DFT results

Crystal  Space group  System  Theory  Remark  Result  measured
TaWMo$_{2}$P$_{4}$  Pmm2, No. 25  -  MS-PBEl  doubtful: it includes the strain energy of another functional's geometry  formation enthalpy -0.59 eV per atom  -
MgAs$_{2}$O$_{6}$  C2/m, No. 12  -  MACE-MPA-0 (machine-learned potential)  -  polycrystalline shear modulus in the Voigt-Reuss-Hill approximation 37.07 GPa; aggregate Young's modulus Y (VRH) 89.68 GPa; Hill-averaged Poisson ratio 0.210; longitudinal wave velocity of the polycrystalline aggregate 5.121 km/s; shear sound speed (polycrystalline) 3.104 km/s; Θ$_{D}$ (elastic) 434.8 K  -
Sr$_{3}$Bi$_{2}$Se$_{6}$  R-3m, No. 166  -  HSE06+D3(BJ)  -  calculated energy band gap 1.28 eV  -
AgGeP  R3m, No. 160  -  HSE06 hybrid DFT  -  average electron effective mass 0.19 m_0  -
wurtzite MgTe  -  [11-20]–[0001] shear strain: +1.5%  M06-HF  -  calculated minimum direct band gap 7.484 eV  unstrained MgTe (β, wurtzite, P63mc): band gap = 3.49 eV (direct)
RbNaTeBr$_{4}$Cl$_{2}$  C2, No. 5  -  rSCAN  -  calculated energy band gap 3.01 eV  -
2H beta-GaSe  -  (10-10) in-plane biaxial strain of +2%, no out-of-plane cell relaxation  HSE06+D3  -  mean NN distance 2.458 Å; shortest bond length from Ga to its first coordination sphere 2.454 Å; maximum first-shell bond length around gallium 2.475 Å  -
NaBrF$_{2}$  P6$_{3}$/mmc, No. 194  -  BLYP  -  formation enthalpy -1.89 eV per atom  -
Ag$_{2}$Cu  I4/mmm, No. 139  -  HSE12s  -  lowest optical phonon frequency at Γ (imaginary shown as negative) 86.89 cm^-1  -
γ-TiAl  P4/mmm  -  DFT-LDA  -  lowest optical phonon frequency at Γ (imaginary shown as negative) 274.3 cm^-1  -
Ca$_{3}$CoC$_{4}$  C2/m, No. 12  -  DFT (PBEsol)  -  cell volume per atom 14.9 Å3/atom  -
ScRuSi  P-62m, No. 189  -  DFT (PBEsol)  -  formation enthalpy -0.96 eV per atom  -
Au  Fm-3m  -3% uniaxial strain along [001]  WC  -  bulk resistivity × MFP, basal plane 8.309 10⁻¹⁶ Ω m²; ρ$_{0λ}$ along c 8.594 10⁻¹⁶ Ω m²  -
Y$_{6}$PO$_{12}$  R-3, No. 148  -  DFT (PBEsol)  -  lowest optical phonon frequency at Γ (imaginary shown as negative) 109.3 cm^-1  -
V$_{2}$MoCo$_{9}$  P-3m1, No. 164  -  HISS  -  near-Fermi-level density of states (DOS, window half-width ≈ 0.4 eV) 0.343 states/eV per atom  -
rock-salt ZrC  Fm-3m, No. 225  -1% uniaxial deformation along [111]  HSE06 hybrid DFT  -  calculated energy band gap 0.00 eV  -